Br6GaLuRb2 (R-3) by PBEsol (remark: without LO-TO splitting) -> highest optical phonon frequency at Γ 170 1/cm